Calculated properties

With r2SCAN+SOC, we obtain for Mn4Co8Al3Ge [R-3m] a magnetic anisotropy constant of -0.056 MJ/m³ and a magnetic anisotropy energy of -0.0053 meV per magnetic atom.
Calculations on ordered Ba0.25Sr0.5Ca0.25Se [P2/m, #10] with r2SCAN+rVV10 and r2SCAN yield a hole polaron mass of 1.2 m_e.
With HSE06, we obtain for the (113) surface of LaFeAsO [P4/nmm] (ending in half a plane of Fe2As2 over La, 2 O, La, Fe2As2 and La, from the bulk band edges) a surface ionization energy of 4.04 eV.
Calculations on Ir-193 Moessbauer spectrometry of Na3Pd3IrO8 [C2/m, #12] with r2SCAN yield a quadrupole splitting (Ir) of 6.64 mm/s, a field gradient Vzz (Ir) of 42.5 ×10²¹ V/m² and a field gradient's asymmetry (Ir) of 0.28.